r²SCAN predicts that cubic mercury chromium sulfide (space group Fd-3m) has a ΔEf of -0.85 eV atom⁻¹. GGA-PBE predicts that Cs2FeF6 (space group I4/mmm) has a ΔEf of -2.46 eV atom⁻¹. r²SCAN predicts that trigonal Sr3Mg4Zn2N6 (space group P-3m1) has a ΔEf of -0.72 eV atom⁻¹. r²SCAN predicts that orthorhombic Mn5Co2Ga (space group Pmn2_1) has a ΔEf of -0.09 eV atom⁻¹. r²SCAN gives LiPN2 (space group I-42d) a ΔEf of -0.94 eV atom⁻¹. r²SCAN+rVV10 predicts that MnC3S (space group C2/m) has a ΔEf of -0.38 eV atom⁻¹. r²SCAN+U predicts that tetragonal BaCrSi2O6 (space group I4/mmm) has a ΔEf of -3.00 eV atom⁻¹. GGA-PBE predicts that hexagonal GdHS (space group P-6m2) has a ΔEf of -1.55 eV atom⁻¹. r²SCAN predicts that orthorhombic LaYPdTe2S (space group Cmcm) has a ΔEf of -1.70 eV atom⁻¹. r²SCAN predicts that tetragonal Rb3MgPd2F9 (space group P4/mmm) has a ΔEf of -2.60 eV atom⁻¹. r²SCAN gives monoclinic Cs2GeSi (space group C2/c) a ΔEf of -0.23 eV atom⁻¹. r²SCAN predicts that tetragonal AgPN2 (space group I-42d) has a ΔEf of -0.17 eV atom⁻¹. r²SCAN predicts that monoclinic Ag2Cd(CN)4 (space group P2/m) has a ΔEf of 0.41 eV atom⁻¹. r²SCAN+rVV10 predicts that rhombohedral Cs2SnI3Br3 (space group R3m) has a ΔEf of -1.26 eV atom⁻¹. GGA-PBE gives orthorhombic GdSI (space group Pmmn) a ΔEf of -1.84 eV atom⁻¹. r²SCAN predicts that orthorhombic NaTlS2 (space group Pna2_1) has a ΔEf of -0.69 eV atom⁻¹.